Computed values

bare Rh(111), I atom (in I3Ti; bonded to Ti, and to 3 Rh of the surface; one of 2 alike) of reacted TiI4 (split into I3Ti (on Rh) and I (on Rh)), coverage 1.01 per nm²; r2SCAN on r2SCAN+rVV10 geometries (remark: other products may be lower); ground-state Bader charge of I -0.24 e; final-state Bader charge of I, including the core-hole charge 0.02 e; Bader electrons gained by the adsorbate upon core-hole creation (overestimates the charge transfer) 0.84